formula; case; theory; remark; result
Nb–Re pair (neutral atoms, isolated); zero of energy at infinitely separated atoms, lowest electronic state obtained; scalar-relativistic CCSD(T); "not checked against measurements; less sure, as one determinant describes the pair poorly"; "interaction potential at an internuclear distance of 0.9 Å 367.3 eV; interaction potential at an internuclear distance of 1 Å 217.8 eV"
an isolated pair of neutral He and Ne atoms; lowest electronic state found, relative to the separate atoms; scalar-relativistic CCSD(T); the same calculation in r2SCAN missed its lab check on noble gases' repulsion below 80 eV; "interaction potential at an internuclear distance of 0.05 Å 4238.2 eV; interaction potential at an internuclear distance of 0.07 Å 2733.2 eV; interaction potential at an internuclear distance of 0.1 Å 1661.6 eV; interaction potential at an internuclear distance of 0.125 Å 1185.8 eV; interaction potential at an internuclear distance of 0.15 Å 880.4 eV; interaction potential at an internuclear distance of 0.2 Å 521.3 eV"